Calculated properties

PBEsol predicts that orthorhombic CoPdAu2Ni3 [No. 44] has a density of states N(E) averaged over approximately EF ± 0.4 eV of 1.292 states/eV per atom, a spin polarization ratio near the Fermi energy of -58.96 %, a maximum site-projected spin moment of 1.847 Bohr magnetons and a ΔE_mix vs. Imm2 CoPd3Ni3 and Imm2 CoAu3Ni3 of 0.778 meV atom⁻¹.
HSE06 gives the neutral Pd vacancy (site 1 of 4) in tetragonal PtPd9Au2 [No. 123] (24-atom simulation cell) a density of states N(E) averaged over approximately EF ± 0.4 eV of 0.940 states/eV per atom.
r2SCAN predicts that the (100) tetragonal ScCoNiGe2 surface [No. 119] (t_film = 3.8 Å) (remark: doubtful) has a vacuum work function of 4.45 eV.
PBEsol predicts that a (100) thin film of YFe4Ge2 (around 7 angstroms thick, outermost germanium swapped out for lead) has a calculated energy gap of 0.00 eV.